Computed values

LiInW2O8 (lithium indium double tungstate) [C2/c], (130) surface, top layer O (out of LiO), then a half layer of O, a half layer of In2W2O2, O, a half layer of O, O, O, Li (out of LiO) and WO | DFT-r2SCAN | outward displacement of the outermost O atoms relative to the slab centre: 0.03 Å